B1 magnesium monoxide, Co atom occupying a Mg lattice site, charge 0, spin 3/2, about D2h symmetry, nucleus: Co with 6 O at 2.12 to 2.13 Å, part of the defect and with the most spin
functional: DD-PBE0 on HSE06 geometries
remark: not checked against measurements
CQ(⁵⁹Co): -114 MHz

tetragonal rutile tin(IV) oxide, Co atom occupying a Sn lattice site, charge 0, spin 1/2, about D2h symmetry, nucleus: Co with 6 O at 1.91 to 1.93 Å, part of the defect and with the most spin
functional: HSE
remark: not checked against measurements
CQ(⁵⁹Co): -132 MHz
EFG asymmetry (Vxx − Vyy)/Vzz: 0.18